[DFT (r2SCAN)] YAu4In (Cmmm): bulk elastic modulus = 112 GPa
[r²SCAN+rVV10] Rb2CeBr4Cl2 (C2/m): electric field gradient Vzz at Br = 7.67 ×10²¹ V/m², quadrupole asymmetry parameter for bromine = 0.48, magnitude of CQ(Br) = 57.3 MHz, position of the highest-frequency peak in the bromine NQR spectrum = 29.7 MHz, electric field gradient Vzz at Cl = 3.33 ×10²¹ V/m², quadrupole asymmetry parameter for chlorine = 0.70
[hybrid DFT (HSE06)] MgCrSi2O6 (P21/c): calculated band gap = 3.3 eV
[r²SCAN+rVV10] Fr4TiSe4 (I-42m): mn* parallel to the (001) plane = 3.1 m_e, electron effective mass along c = 2.5 m_e
[r²SCAN+rVV10] CsMnZr6I14 (Cmce): electric field gradient Vzz at Cs = -1.85 ×10²¹ V/m², quadrupole asymmetry parameter for cesium = 0.04, magnitude of CQ(Cs) = 0.153 MHz, position of the highest-frequency peak in the cesium NQR spectrum = 0.033 MHz, electric field gradient Vzz at Mn = 1.06 ×10²¹ V/m², quadrupole asymmetry parameter for manganese = 0.09
[r²SCAN+U+rVV10] RbCaTiCl6 (C2/c): magnetization = 0.042 T
[r²SCAN+U] Ca3Cr2O7 (I4/mmm): Pugh's ductility index (B/G) = 1.94, longitudinal speed of sound = 8.27 km/s, transverse speed of sound = 4.57 km/s, average sound velocity = 5.09 km/s, Debye temperature θD = 676 K, minimum lattice thermal conductivity = 1.9 W/(m·K)
[DFT (r2SCAN)] ScRu2Al2 (P4/mbm): ρλ figure of merit along the worst transport axis = 22.8 ×10⁻¹⁶ Ω m²
[r²SCAN+rVV10] BaVTe3 (Cmc21): net magnetic moment μ = 0.2 μB per atom
[DFT (r2SCAN)] HfTiNi2Ge4 (P4mm): average Bader volume of Hf = 13.8 Å³, average Bader volume of Ti = 10.4 Å³, average Bader volume of Ni = 12.3 Å³, average Bader volume of Ge = 18.1 Å³
[r²SCAN+U] BiMg2MnO6 (R3): average Bader volume of Bi = 15.3 Å³, average Bader volume of Mg = 4.6 Å³, average Bader volume of Mn = 7.0 Å³, average Bader volume of O = 13.1 Å³
[DFT (r2SCAN)] BaSrAuZn (Amm2): average Bader volume of Ba = 32.9 Å³, average Bader volume of Sr = 24.3 Å³, average Bader volume of Au = 41.3 Å³, average Bader volume of Zn = 31.9 Å³
[r²SCAN+U] MgCr2O2(PO4)2 (P1): hole effective mass at 4 degrees from the crystallographic c direction = 0.16 m_e, effective mass of holes in a direction inclined at 28° to [111] = 6.5 m_e, effective mass of holes in a direction inclined at 4° to [1−10] = 17 m_e
[DFT (r2SCAN)] KNa2NiO2 (I4/mmm): shear modulus G = 11.2 GPa, tensile modulus = 31.0 GPa, Poisson's ratio (μ) = 0.39, crystallographic density Dx = 3.01 g cm⁻³, K = 45.2 GPa, universal anisotropy index A^U = 3.9
[DFT (r2SCAN)] CaPdIrO6 (P-31c), 193Ir Mössbauer spectrum: isomer shift (IS) at the Ir site relative to Ir metal = 0.88 mm/s
[DFT (r2SCAN)] TiPd7Cu4 (P-3m1): electric field gradient Vzz at Ti = -1.59 ×10²¹ V/m², quadrupole asymmetry parameter for titanium = 0.00, magnitude of CQ(Ti) = 9.48 MHz, position of the highest-frequency peak in the titanium NQR spectrum = 2.03 MHz